Computed values

[transition-state theory on HSE06-D3(BJ)//r2SCAN+rVV10] methylated amorphous SiO₂ as a model for SiOCH, with 2.8 Si–CH₃ nm⁻² and 1.4 OH nm⁻², reaction OH* + BuNH2 → C4H10N* + H2O (BuNH2 = butylamine), 1.45 nm² cell, gas at 10 Pa (remark: not checked against measurements; one patch of a glass that a learned potential made; the slab may have a lower form): Arrhenius activation energy of desorption of the gaseous product (250 °C) = 0.29 eV, log10 of the rate constant of desorption of the gaseous product in s⁻¹ (250 °C) = 12.1